DFT results

Crystal  Symmetry  Theory  Result  measured
Sr3Mo2O7  C2/c  an independent-particle absorption spectrum (r²SCAN+U)  theoretical maximum solar cell efficiency for a film 100 nm thick 11.3 %  -
Cd2SnSiN4  Pmn2_1  HSE06  κph(300 K) along a from HSE06 Boltzmann transport calculations 25.09 W/m·K; lattice thermal conductivity along the b axis at 300 K from the Boltzmann transport equation with HSE06 19.54 W/m·K; κL,c (300 K, BTE, HSE06) 23.49 W/m·K; MFP below which phonons contribute 50% of κ_lat at 300 K (HSE06, BTE) 264.6 nm; mean lattice contribution to the thermal conductivity at 300 K with all elements monoisotopic (Boltzmann equation, HSE06) 24.03 W/m·K; 4-phonon scattering normalised by total scattering for heat-transporting modes at 300 K (phonon Boltzmann equation, HSE06 hybrid DFT) 4.3 %  -
CsBr3  Pnma  DD-RSH-CAM with spin-orbit coupling  calculated excess of the smallest direct bandgap over the fundamental bandgap at the DD-RSH-CAM level 0.06 eV  -
Al2SnO4F2  Pnma  r2SCAN  lattice contribution to the thermal conductivity at 300 K, maximized over direction (Boltzmann equation, r2SCAN functional) 9.23 W/m·K  -
cubic magnesium germanide  -  r2SCAN  lattice contribution to the thermal conductivity at 300 K, maximized over direction (Boltzmann equation, r2SCAN functional) 10.15 W/m·K  -
ScTe  Fm-3m  r2SCAN  formation energy from the elements -1.26 eV atom⁻¹  -
FeB (iron monoboride)  I4_1/amd  r2SCAN  formation energy from the elements -0.26 eV atom⁻¹  FeB (orthorhombic, Pnma): formation enthalpy -71.2 kJ/mol, or -0.369 eV/atom
Sr4SeS3  C2/m  MPB, on r²SCAN+rVV10 with the gap of HSE06  shortest wavelength with anomalous dispersion in a waveguide 765 nm  -